{"formula": "m-hafnium oxide", "case": "Ti_Hf-O_i associate, charge +2, C1 symmetry, atom: the defect's O, with 2 O, 1 Ti and 1 Hf as neighbours", "xc": "r²SCAN", "on-site IFC along the stiffest principal axis (rest of the lattice fixed) [eV/Å²]": 23.9, "on-site force constant along the intermediate principal axis (all other atoms fixed) [eV/Å²]": 15.0, "minimum principal value of the onsite force-constant tensor Φii (all other atoms clamped) [eV/Å²]": 5.31}
{"formula": "CuAu-I ordered InGaAs2", "sg": "P-4m2", "case": "C on As's site, In and Ga in alternate (001) planes (the real alloy is mostly random), charge -1, C2v symmetry, atom: the defect's C, with 2 Ga and 2 In as neighbours", "xc": "r²SCAN", "on-site IFC along the stiffest principal axis (rest of the lattice fixed) [eV/Å²]": 12.7, "on-site force constant along the intermediate principal axis (all other atoms fixed) [eV/Å²]": 11.9, "minimum principal value of the onsite force-constant tensor Φii (all other atoms clamped) [eV/Å²]": 11.1}
{"formula": "4H-silicon carbide", "case": "Si-on-C antisite defect paired with vanadium at the Si position, 4H polytype, charge +2, Cs symmetry, atom: the defect's Si, with 3 C and 1 V as neighbours", "xc": "r²SCAN", "on-site IFC along the stiffest principal axis (rest of the lattice fixed) [eV/Å²]": 46.9, "on-site force constant along the intermediate principal axis (all other atoms fixed) [eV/Å²]": 17.5, "minimum principal value of the onsite force-constant tensor Φii (all other atoms clamped) [eV/Å²]": 10.6}
{"formula": "alpha-quartz silica", "sg": "P3_221", "case": "C_O-K_i associate, charge +2, C1 symmetry, atom: the defect's C, with 1 O, 2 Si and 1 K as neighbours", "xc": "r²SCAN", "on-site IFC along the stiffest principal axis (rest of the lattice fixed) [eV/Å²]": 31.4, "on-site force constant along the intermediate principal axis (all other atoms fixed) [eV/Å²]": 20.5, "minimum principal value of the onsite force-constant tensor Φii (all other atoms clamped) [eV/Å²]": 7.08}
{"formula": "β-silicon nitride", "case": "C_N-C_Si associate, charge +1, C1 symmetry, atom: the defect's C nearest to N, with 3 N and 1 C as neighbours", "xc": "r²SCAN", "remark": "the structure may be metastable in r2SCAN", "on-site IFC along the stiffest principal axis (rest of the lattice fixed) [eV/Å²]": 31.8, "on-site force constant along the intermediate principal axis (all other atoms fixed) [eV/Å²]": 25.6, "minimum principal value of the onsite force-constant tensor Φii (all other atoms clamped) [eV/Å²]": 22.7}
{"formula": "monoclinic ZrO2", "sg": "P21/c", "case": "N on O's site next to interstitial H, charge 0, at a 3-fold site of O, C1 symmetry, atom: the defect's H, with 1 N and 2 Zr as neighbours", "xc": "r²SCAN", "on-site IFC along the stiffest principal axis (rest of the lattice fixed) [eV/Å²]": 39.9, "on-site force constant along the intermediate principal axis (all other atoms fixed) [eV/Å²]": 2.64, "minimum principal value of the onsite force-constant tensor Φii (all other atoms clamped) [eV/Å²]": 1.52, "harmonic zero-point energy difference (H minus D) [meV]": 84}
{"formula": "diamond cubic silicon", "sg": "Fd-3m", "case": "C_i-H_i associate, charge 0, C1 symmetry, atom: the defect's C, with 1 H and 3 Si as neighbours", "xc": "r²SCAN", "on-site IFC along the stiffest principal axis (rest of the lattice fixed) [eV/Å²]": 35.5, "on-site force constant along the intermediate principal axis (all other atoms fixed) [eV/Å²]": 25.9, "minimum principal value of the onsite force-constant tensor Φii (all other atoms clamped) [eV/Å²]": 19.2}
{"formula": "diamond-cubic germanium", "case": "N_Ge defect, at the measured lattice, charge -1, C3v symmetry, atom: the defect's N, with 3 Ge as neighbours", "xc": "r²SCAN", "remark": "may depend on the cell's size and k-points", "on-site IFC along the stiffest principal axis (rest of the lattice fixed) [eV/Å²]": 15.0, "on-site force constant along the intermediate principal axis (all other atoms fixed) [eV/Å²]": 14.9, "minimum principal value of the onsite force-constant tensor Φii (all other atoms clamped) [eV/Å²]": 1.65}
{"formula": "α-alumina", "sg": "R-3c", "case": "C_Al-Ca_Al associate, charge -2, C1 symmetry, atom: the defect's C, with 2 O, 1 Al and 1 Ca as neighbours", "xc": "r²SCAN", "on-site IFC along the stiffest principal axis (rest of the lattice fixed) [eV/Å²]": 47.1, "on-site force constant along the intermediate principal axis (all other atoms fixed) [eV/Å²]": 30.3, "minimum principal value of the onsite force-constant tensor Φii (all other atoms clamped) [eV/Å²]": 15.7}
{"formula": "alpha-gallium nitride", "case": "Cl_N defect, charge +2, C3v symmetry, atom: the defect's Cl, with 4 Ga as neighbours", "xc": "r²SCAN", "on-site IFC along the stiffest principal axis (rest of the lattice fixed) [eV/Å²]": 9.55, "on-site force constant along the intermediate principal axis (all other atoms fixed) [eV/Å²]": 9.25, "minimum principal value of the onsite force-constant tensor Φii (all other atoms clamped) [eV/Å²]": 9.14}
{"formula": "hexagonal lanthanum oxide", "sg": "P-3m1", "case": "H_i-H_i associate, charge +2, at a 4-fold site of O, C1 but nearly Cs symmetry, atom: one of the defect's two H, with 1 O and 3 La as neighbours", "xc": "r²SCAN", "on-site IFC along the stiffest principal axis (rest of the lattice fixed) [eV/Å²]": 33.8, "on-site force constant along the intermediate principal axis (all other atoms fixed) [eV/Å²]": 5.24, "minimum principal value of the onsite force-constant tensor Φii (all other atoms clamped) [eV/Å²]": 3.53, "harmonic zero-point energy difference (H minus D) [meV]": 92}
{"formula": "monoclinic HfZrO4 (HZO)", "sg": "Pc", "case": "N_i defect, polar orthorhombic phase, Hf and Zr in alternate (001) planes, charge +1, C1 symmetry, atom: the defect's N, with 2 O, 1 Zr and 1 Hf as neighbours", "xc": "r²SCAN", "on-site IFC along the stiffest principal axis (rest of the lattice fixed) [eV/Å²]": 41.1, "on-site force constant along the intermediate principal axis (all other atoms fixed) [eV/Å²]": 19.9, "minimum principal value of the onsite force-constant tensor Φii (all other atoms clamped) [eV/Å²]": 13.8}
{"formula": "zircon-type hafnium silicate", "case": "F_O defect, charge +1, Cs symmetry, atom: the defect's F, with 1 Si and 2 Hf as neighbours", "xc": "r²SCAN", "on-site IFC along the stiffest principal axis (rest of the lattice fixed) [eV/Å²]": 24.6, "on-site force constant along the intermediate principal axis (all other atoms fixed) [eV/Å²]": 6.38, "minimum principal value of the onsite force-constant tensor Φii (all other atoms clamped) [eV/Å²]": 3.54}
{"formula": "zinc blende gallium arsenide", "case": "H_i defect, charge -1, C3v symmetry, atom: the defect's H, with 1 Ga as neighbours", "xc": "r²SCAN", "on-site IFC along the stiffest principal axis (rest of the lattice fixed) [eV/Å²]": 8.40, "on-site force constant along the intermediate principal axis (all other atoms fixed) [eV/Å²]": 2.11, "minimum principal value of the onsite force-constant tensor Φii (all other atoms clamped) [eV/Å²]": 2.10, "harmonic zero-point energy difference (H minus D) [meV]": 54}
{"formula": "bixbyite In2O3", "sg": "Ia-3", "case": "Ga on In's site next to N on O's site, charge -1, C1 symmetry, atom: the defect's N, with 1 Ga and 3 In as neighbours", "xc": "r²SCAN", "on-site IFC along the stiffest principal axis (rest of the lattice fixed) [eV/Å²]": 22.2, "on-site force constant along the intermediate principal axis (all other atoms fixed) [eV/Å²]": 14.3, "minimum principal value of the onsite force-constant tensor Φii (all other atoms clamped) [eV/Å²]": 13.1}
{"formula": "zinc-blende InP", "sg": "F-43m", "case": "vacancy of In next to interstitial H, charge -2, C3v symmetry, atom: the defect's H, with 1 P as neighbours", "xc": "r²SCAN", "on-site IFC along the stiffest principal axis (rest of the lattice fixed) [eV/Å²]": 20.0, "on-site force constant along the intermediate principal axis (all other atoms fixed) [eV/Å²]": 1.24, "minimum principal value of the onsite force-constant tensor Φii (all other atoms clamped) [eV/Å²]": 1.23, "harmonic zero-point energy difference (H minus D) [meV]": 62}